We ran GLLB-SC on AlAsSZn in R3m and found that its calculated minimum direct gap minus fundamental gap from GLLB-SC is 0.00 eV.